At the RPBE//r²SCAN+rVV10 level, the reaction GaCl3(g) → GaCl2* + Cl* (dissociative adsorption; GaCl2 goes to the N rest atom and Cl to the Al adatom) at an adatom and the nearest rest atom (bare Al and bare N) on bare AlN(000-1)-2×2 surface with Al adatoms (1.00 nm² simulation cell) (remark: r2SCAN+rVV10 missed its lab check on barriers; other bonds change too) shows a reverse activation barrier Ea(rev) of 0.19 eV.